Calculated properties

MgAuAl4Ge2 in R-3m by r²SCAN => unscreened intraband plasma energy 3.85 eV, minimum Drude plasma frequency over polarization directions 3.23 eV, first (lowest) plasmon energy 15.84 eV, fraction of incident sunlight absorbed by an opaque specimen 53 %, visible light transmission (VLT) through a 10 nm film 24 %, bandwidth of hyperbolic dispersion 0.00 eV
Sr2Pd4Ge3P in P-4m2 by r²SCAN => unscreened intraband plasma energy 4.49 eV, minimum Drude plasma frequency over polarization directions 2.57 eV, first (lowest) plasmon energy 12.44 eV, localized surface plasmon resonance quality factor −ε_1/ε_2 at 633 nm 0.87, fraction of incident sunlight absorbed by an opaque specimen 36 %, visible light transmission (VLT) through a 10 nm film 42 %